DFT-PBEsol gives rhombohedral ordered ZnSe₀.₂₅Te₀.₇₅ in R3̄m a crystal density of 6.970 g/cm³, an average nearest-neighbor distance of 2.755 Å, an a of 3.907 Å, a unit-cell edge length c of 39.10 Å and a ⟨d⟩ from the Zn site to its 6 NNs of 2.784 Å.

r²SCAN+D3(BJ) gives 1T-S₂Ta (+1.2% biaxial strain in the (0001) plane) an out-of-plane strain normal to (0001) of -0.536 %.

SevenNet-0 (machine-learned potential) gives tetragonal BaGeSiZn₂ in I4mm a c44 of 15.63 GPa, a Hill-averaged Poisson ratio of 0.377, a speed of sound (longitudinal, polycrystalline) of 3.529 km s⁻¹, a polycrystalline shear wave velocity of 1.566 km s⁻¹ and a Debye temperature derived from elastic moduli of 188.6 K.

DFT (r2SCAN) predicts that tetragonal Ca₂GaSr in P4mm has a V/N of 35.9 Å3/atom.